DFT results

crystal, space group, system, theory, remark, result
interstitial H near the interface of SiO2 on Si(111), -, "0.8 Å into the amorphous SiO2 from interface 2, bonded to 1 O at charge +1, bonded to 1 Si at charge -1", hybrid DFT (HSE06), one site in one model, "net spin moment (charge state -1) 0.00 μB; length of the H atom's shortest bond, to Si (charge state -1) 1.519 Å; intrinsic atomic orbital (IAO) charge of the H atom (charge state -1) -0.18 e"
monoclinic O2Zr, "P2_1/c, monoclinic", "tantalum at the zirconium position adjacent to nitrogen at the oxygen position, charge -1, spin 1/2, on the O site with 4 Zr at a mean 2.21 Å, about C1 symmetry, nucleus: Ta with 6 O at 2.06 to 2.26 Å and 1 N at 2.11 Å, part of the defect and with the most spin", hybrid DFT (HSE06), "transition-metal guests' couplings missed their lab check; much of the isotropic part may be the PAW potential's error; the PAW potential made test molecules' isotropic parts too large; the orbital term is left out, and may be large; the isotropic part lacks core polarization; in a test radical the isotropic part was over 25% off the all-electron value", principal ¹⁸¹Ta hyperfine value (smallest in size) -242 MHz; principal ¹⁸¹Ta hyperfine value (middle in size) -424 MHz; principal ¹⁸¹Ta hyperfine value (largest in size) -475 MHz